Simulation summary

compound, space group, case, theory, remark, result
transition state for the gas-phase protolysis reaction VOCl3 + HI → VOCl2I + HCl, -, reaction path with spin multiplicity 1, ωB97X-D3(BJ), -, d(V–Cl) of the breaking bond 2.37 Å; V-Cl Mayer bond order (breaking bond) 0.74; d(H–I) of the breaking bond 1.76 Å; H-I Mayer bond order (breaking bond) 0.63; forming V–I bond length 2.80 Å; Mayer bond index for the forming V-I bond 0.67
amorphous GaZnO_x (Ga/Zn = 2/1), -, "O atom (neighbours Ga at 1.87 Å (which has 4 O), Ga at 1.90 Å (5 O), Ga at 1.91 Å (3 O); 4.31 Å from the defect) at an O vacancy holding one H (charge 0; as H on metal; the missing O was bonded to 2 Ga and 2 Zn; nearest metals Zn at 1.9 Å, Ga at 2.0 Å, Zn at 2.4 Å, Ga at 2.4 Å and Zn at 3.4 Å)", LAK on r2SCAN geometries, not checked against measurements; a learned potential made the glass; it may ionize in a larger cell; this form is never the stable one in HSE06, ¹⁷O isotropic hyperfine coupling constant -127 MHz; smallest-magnitude principal value of the ¹⁷O hyperfine tensor -113 MHz; principal ¹⁷O HFCC (middle in magnitude) -113 MHz; ¹⁷O hyperfine principal value (largest in magnitude) -154 MHz
F-43m BAs with [Be_B] = 1.1×10²¹ cm⁻³ (3.12% of B sites), -, "neutral dopants in a periodic supercell, undoped r2SCAN lattice parameters", DFT (r2SCAN), the same calculation in HSE06 missed its lab check, "change in conductivity effective mass on including SOC (pristine host, rigid-band model, same hole density) 10 %"
transition state of carbon in-diffusion at the Si–Ti-terminated TiSi(210) surface, -, "axes b < c < a, 1.0 C atoms/nm², between its most stable site on the surface and that up to 2.15 Å deep", rev-vdW-DF2, -, "smaller of the two carbon normal-mode frequencies transverse to the reaction path with the host immobilized 596 cm^-1; frequency ν of the stiffer of the two C vibrations perpendicular to the diffusion path, host held fixed 811 cm^-1"
"bare NiSi(010), in the setting Pnma, whose b is the shortest axis", -, "surface Si atom (bonded to 4 Ni, and to F of the adsorbate; 0.1 Å below the adsorbate-free surface's top heavy atom) beside intact adsorbed TaF5, coverage 0.89 per nm²", r2SCAN+rVV10, "the thin slab distorts; the surface is metastable, as it has a lower form; partly dissociated, with a bond stretched by over 18%; at best metastable, as a reacted form is lower", length of the shortest silicon–nickel bond 2.29 Å; maximum bond distance r_max(Si–Ni) 2.58 Å; substrate–adsorbate bond distance d(Si–F) 1.71 Å
TiSi2 (titanium disilicide), Cmcm, "sulfur interstitial defect, energetically preferred site, S with 3 Si and 2 Ti neighbors", DFT (r2SCAN), -, shortest sulfur-silicon distance 2.02 Å; shortest sulfur-titanium distance 2.20 Å; distance from S to the nearest ideal Si lattice site 1.37 Å
near-interface C vacancy at nitrided SiO2 on the polar faces of 4H-SiC, -, "6.4 Å into the 4H-SiC from interface 1, the Si face, (0001), of 4H-SiC against nitrided SiO2, at a site bonded to 4 Si", DFT (r2SCAN), one site in one model; the same calculation in HSE06 missed its lab check, (+2/+1) charge transition level above the VBM of 4H-SiC 1.03 eV; (+1/0) charge transition level above the VBM of 4H-SiC 1.24 eV; (0/-1) charge transition level above the VBM of 4H-SiC 2.28 eV; (-1/-2) charge transition level above the VBM of 4H-SiC 2.44 eV
"ZrO2(100) thin-film capacitor (tetragonal P42/nmc phase, Pt(110) electrodes, short-circuited)", -, "single-domain abrupt model, 8 cation planes, clamped to the polar phase's lattice, pseudocubic indices, fourfold axis in-plane along the polar phase's long axis, fcc Pt strained to the film", LDA on r2SCAN+rVV10 geometries, not checked against measurements; the electrode is strained by up to 5.3%; an electrode reconstructed; an electrode reconstructed in the reference capacitor, change in the capacitor's total energy on going from the polar film to this phase 36 meV per formula unit; interfacial and field component of the energy relative to the capacitor with a polar film 0.03 J/m^2
zinc-blende GeSi, -, "substitutional magnesium on the silicon site, ordered structure, neutral charge state, 2 unpaired electrons", hybrid DFT (HSE06), "rough, as its electronic state depends on the k-points", smallest eigenvalue of the on-site force-constant matrix of Mg 5.2 eV/Å²; middle eigenvalue of the on-site force-constant matrix of Mg 5.2 eV/Å²; Mg self-force constant along the stiffest principal axis 8.2 eV/Å²
clean InN(000-1)-(2×2) with In adatoms, -, "reaction N2H4(g) → N2H3* + H* (dissociative adsorption; N2H3 goes to the In adatom and H to the N rest atom) at an adatom and the nearest rest atom (bare In and bare N), cell cross-section 1.30 nm² parallel to the surface", r2SCAN+rVV10, -, "ZPE contribution to the surface reaction barrier Ea, referenced to the adsorbed reactant -0.15 eV; ΔZPE of the transition state relative to the separated reactants -0.07 eV; ZPE shift of the initial-state adsorption energy (before reaction) 0.07 eV; ZPE(product) − ZPE(separated reactants) 0.02 eV"
diamond-cubic Ge, Fd-3m, "N on Ge's site next to interstitial F, at the measured lattice, charge 0, C1 but nearly Cs symmetry, local vibrational mode: the 2nd highest of 4", DFT (r2SCAN), the structure may be metastable in r2SCAN, ν_harm(¹⁵N) − ν_harm(¹⁴N) for isotopic substitution of the defect N -18.0 cm^-1
InGaZnO4 in the R3m structure with 11.1% V occupancy of the Zn positions (dopant density 1.4×10²¹ cm⁻³), -, "Ga and Zn on separate crystal planes, periodically arranged neutral dopants, cell fixed to the undoped r2SCAN one, spin-orbit interaction omitted", LAK on r2SCAN geometries, not checked against measurements, magnetic moment per dopant atom 2.01 μ_B; V local moment 1.85 μ_B; contribution of V's neighbours to the magnetic moment -0.01 μ_B
"free-standing ZrO2 slab (parent phase: monoclinic P21/c, orientation: (-111), cation layers: 6)", -, "bare, with 1 Nb-for-Zr and 1 N-for-O substitutions per 44 Å² cell in the outermost cation layer", LDA on r2SCAN+rVV10 geometries, not checked against measurements, "Nb substitution energy, monoclinic NbON consumed and monoclinic ZrO2 produced 0.152 eV per Nb; doping-induced shift of the dopant-side vacuum level relative to the far-side vacuum level -0.13 eV"
amorphous InZnO_x (In/Zn = 2/1), -, "In atom (neighbours O at 2.17, 2.18, 2.20, 2.24 and 2.27 Å; H at 1.84 Å; nearest metal In at 3.22 Å; 1.84 Å from the defect) at interstitial H (charge -1; as H on metal; nearest metals In at 1.8 Å, In at 2.0 Å, Zn at 2.9 Å, Zn at 3.1 Å and In at 3.4 Å)", LAK on r2SCAN geometries, "such values missed their lab check, which had only other elements; a learned potential made the glass; usually not the lowest form at this charge", ¹¹⁵In nuclear quadrupole coupling constant (C_Q) 151 MHz; electric-field-gradient (EFG) asymmetry η 0.81
"Si(100)-(2×1), with one H on each dimer atom", -, "band of the bend of SiH bonded to three Si (10 modes per cell) at the reacting site before the step Si-H* + MoOCl4 → Si-MoOCl3* + HCl, 1.2 nm² cell", DFT (PBEsol), not checked against measurements, IR intensity per cell from the dynamic dipole normal to the surface 0.7 km/mol
H at an interstitial site in amorphous In-W oxide (In:W = 5:1 at. ratio), -, average over samples, HISS + transition-state theory with r2SCAN prefactors, "a learned potential made the glass; the activation energy is too high, to judge by measurements on In-Ga-Zn oxides", "diffusion activation energy of the defect (charge state +1, 100–400 °C) 1.41 eV"